According to DFT-PBEsol, Zr impurity at the bcc-Mo Σ19(116)[1-10] STGB (0.61 nm² per solute atom) (remark: only its sign in r2SCAN was checked against measurements) has a Rice-Wang change in the work of separation per solute atom (negative if embrittling) (solute at its most stable site on either fracture surface) of 0.17 eV.
At the r2SCAN+rVV10 level, a single HF molecule on a pristine freestanding hexagonal SiO2 bilayer (at the penetration transition state) shows a widening of the opening (mean in-plane move of the nearest O atoms away from the guest) of -0.13 Å and a widening of the opening (mean in-plane move of the nearest Si atoms away from the guest) of 0.01 Å.
According to DFT (LDA), rock salt AlN with Ga on 16.7% of the cation sites and Y on 16.7% of the cation sites (stress-free, one quasi-random Al32Ga8Y8N48 cell) (remark: the same calculation in r2SCAN+rVV10 missed its lab check) has an energy relative to the wurtzite phase of 301.7 meV per formula unit.
At the DFT-r2SCAN level, Ag in solid solution in Mo3Si (space group Pm-3n, no. 223) (chemical-potential range limited by precipitation of the pure elements or by vacancies forming spontaneously, without other compounds as competing phases) (remark: not checked against measurements) shows an equilibrium activation energy of diffusion as an interstitial, from its most stable site (Mo-rich) of 7.90 eV and an equilibrium activation energy of diffusion as an interstitial, from its most stable site (Si-rich) of 6.64 eV.